First-principles data

At the vdW-DF-cx level, Zr4Te5S3 (Cm) (remark: doubtful: it includes the strain energy of another functional's geometry) shows a ΔH_mix relative to ZrTe2 (P63mc) and ZrS2 (P63mc) of 14.12 meV/atom.